Calculated properties

| formula | space group | case | method | result |
|---|---|---|---|---|
| ZnSiN2 | R3m | shear strain of +6.75% between the [1-100] and [0001] directions | DFT (PBEsol) | theoretical band gap Eg 0.70 eV |
| SrCaSc2As2O2 | Pm | on the lattice of SrCaSc2P2O2 | r2SCAN meta-GGA | average nearest-neighbor distance ⟨dNN⟩ 2.322 Å; avg. NN distance at the As site (2 neighbors) 2.867 Å |